{"formula": "TiN (100), bare", "case": "reaction Ru(EtCp)(NC4H4) → C11H12NRu* + H* (by C-H scission, on the surface's metal atoms; Ru(EtCp)(NC4H4) = (ethylcyclopentadienyl)(pyrrolyl)ruthenium) at a full inhibitor layer of bis(dimethylamino)dimethylsilane (bound by SiMe2(NMe2)2 → SiC4H12N* + C2H6N*; 1.1 per nm²), less one molecule per cell,, supercell area of 1.78 nm²", "xc": "rev-vdW-DF2//r2SCAN+rVV10", "remark": "not checked against measurements", "ΔE_TS (vs. separated reactants) [eV]": -0.51, "activation energy from the adsorbed state [eV]": 1.83, "ΔE_TS = E_TS(with inhibitor) − E_TS(without inhibitor), best site on each surface [eV]": -0.22}
{"formula": "Cu (111), bare", "case": "reaction Cu-[C4H11Si]* + HfCl4 → Cu-HfCl3* + [C4H11Si]Cl at a full inhibitor layer of butylsilane (bound by SiH3(nBu) → SiC4H11* + ½ H2; 6.1 per nm²), less one molecule per cell,, supercell area of 1.48 nm²", "xc": "r2SCAN+rVV10", "remark": "not checked against measurements; from a constrained structure, not a true saddle", "ΔE_TS (vs. separated reactants) [eV]": 1.98, "activation energy from the adsorbed state [eV]": 2.46}
{"formula": "W (110), bare", "case": "reaction WF6 → WF5* + F* at a full inhibitor layer of bis(dimethylamino)dimethylsilane (bound by SiMe2(NMe2)2 → SiC4H12N* + C2H6N*; 1.3 per nm²), supercell area of 1.48 nm²", "xc": "optB88-vdW//r2SCAN+rVV10", "remark": "not checked against measurements; the inhibitors move aside, over an unknown barrier; the top may be a constrained point on the way into the layer", "ΔE_TS (vs. separated reactants) [eV]": 0.22, "ΔE_TS = E_TS(with inhibitor) − E_TS(without inhibitor), best site on each surface [eV]": 1.86}
{"formula": "aminated (001) facet of monoclinic HfO2 with bridge sites occupied by NH2 at 3.8 groups/nm² and OH at 3.8 groups/nm²", "case": "reaction N-H* + RuO4 → N-RuO3(OH)* (with one of the surface's N pulled off it and onto the Ru in the product's settled form), supercell area of 1.06 nm²", "xc": "HSE06-D3(BJ)//r2SCAN+rVV10", "remark": "r2SCAN+rVV10 missed its lab check on barriers; the slab has a lower form", "ΔE_TS (vs. separated reactants) [eV]": 0.75}
{"formula": "a-Si3N4 with 4.3 NH2/nm² and 4.3 NH/nm²", "case": "reaction N-H* + Ru(tmm)(CO)3 → N-Ru(CO)3(tmm·H)* (Ru(tmm)(CO)3 = tricarbonyl(trimethylenemethane)ruthenium) at a full inhibitor layer of 1,2-ethanedithiol (bound by ethanedithiol + NH2* → C2H5S2* + NH3; 3.4 per nm²), supercell area of 1.16 nm²", "xc": "optB88-vdW//r2SCAN+rVV10", "remark": "not checked against measurements; from a constrained structure, not a true saddle; its edge-sharing tetrahedra may be unusually reactive; one patch of a glass that a learned potential made; the reference layer relaxed to a lower form; the slab has a lower form; the true top may be higher", "ΔE_TS (vs. separated reactants) [eV]": 1.56, "ΔE_TS = E_TS(with inhibitor) − E_TS(without inhibitor), best site on each surface [eV]": 1.43}
{"formula": "Ru (0001), bare", "case": "reaction [C5HF6O2]* + Ru(tmm)(CO)3 → [C5HF6O2]Ru(tmm)(CO)2* + CO (Ru(tmm)(CO)3 = tricarbonyl(trimethylenemethane)ruthenium) at a full inhibitor layer of hexafluoroacetylacetone (enol) (bound by Hhfac → C5HO2F6* + ½ H2; 2.5 per nm²), supercell area of 1.57 nm²", "xc": "rev-vdW-DF2//r2SCAN+rVV10", "remark": "not checked against measurements; from a constrained structure, not a true saddle", "ΔE_TS (vs. separated reactants) [eV]": 2.55, "activation energy from the adsorbed state [eV]": 2.92}
{"formula": "amorphous SiO2 dried to 1.4 free OH per nm², with strained Si atoms exposed", "case": "reaction Ru(EtCp)2 → RuC14H17* + H* (Ru(EtCp)2 = bis(ethylcyclopentadienyl)ruthenium) at a full inhibitor layer of aniline (bound by aniline → C6H6N* + H*; 1.4 per nm²), supercell area of 1.45 nm²", "xc": "optB88-vdW//r2SCAN+rVV10", "remark": "not checked against measurements; one patch of a glass that a learned potential made; the slab has a lower form", "ΔE_TS (vs. separated reactants) [eV]": 1.13, "activation energy from the adsorbed state [eV]": 2.35, "reaction energy to the adsorbed products, relative to the separated reactants [eV]": 0.12}
{"formula": "a-Al2O3 with an OH site density of 7.2 sites/nm²", "case": "reaction [C8H17O3P]H* + MoCl5 → [C8H17O3P]MoCl4* + HCl at a full inhibitor layer of octylphosphonic acid (bound by OctPO3H2 → OctPO3H2*; 4.5 per nm²), less one molecule per cell,, supercell area of 1.11 nm²", "xc": "rev-vdW-DF2//r2SCAN+rVV10", "remark": "not checked against measurements; from a constrained structure, not a true saddle; one patch of a glass that a learned potential made; the products lie above the transition state; the reference layer relaxed to a lower form; the slab has a lower form", "ΔE_TS (vs. separated reactants) [eV]": -0.49}
{"formula": "OH-terminated a-WO3 (4.1 OH/nm²) as a model for tungsten native oxide", "case": "reaction MoCl5 → MoCl4* + Cl* at a full inhibitor layer of butylphosphonic acid (bound by BuPO3H2 + OH* → PC4H10O3* + H2O; 1.4 per nm²), supercell area of 1.46 nm²", "xc": "rev-vdW-DF2//r2SCAN+rVV10", "remark": "not checked against measurements; from a constrained structure, not a true saddle; one patch of a glass that a learned potential made; the top may be a constrained point on the way into the layer", "ΔE_TS (vs. separated reactants) [eV]": -0.14, "ΔE_TS = E_TS(with inhibitor) − E_TS(without inhibitor), best site on each surface [eV]": 0.41}
{"formula": "amorphous MoO3 with 4.1 OH/nm² (model of the native oxide on Mo)", "case": "reaction [C2H5O]* + MoO2Cl2 → Cl* + [C2H5O]MoO2Cl at a full inhibitor layer of ethanol (bound by EtOH + OH* → C2H5O* + H2O; 3.4 per nm²), supercell area of 1.46 nm²", "xc": "HSE06-D3(BJ)//r2SCAN+rVV10", "remark": "not checked against measurements; a structure isn't fully relaxed; from a constrained structure, not a true saddle; one patch of a glass that a learned potential made", "ΔE_TS (vs. separated reactants) [eV]": -0.52, "activation energy from the adsorbed state [eV]": 0.32}
{"formula": "disordered RuO2/Ru(0001) with 3.8 OH nm⁻², a stand-in for ruthenium's native oxide", "case": "reaction [C4H9S]* + Hf(NMe2)4 → NMe2* + [C4H9S]Hf(NMe2)3 (Hf(NMe2)4 = tetrakis(dimethylamido)hafnium) at a full inhibitor layer of butanethiol (bound by BuSH + OH* → C4H9S* + H2O; 3.8 per nm²), less one molecule per cell,, supercell area of 1.57 nm²", "xc": "optB88-vdW//r2SCAN+rVV10", "remark": "not checked against measurements; from a constrained structure, not a true saddle; its electronic state is in doubt; one patch of a glass that a learned potential made; the reference layer relaxed to a lower form; the true top may be higher", "ΔE_TS (vs. separated reactants) [eV]": -1.11}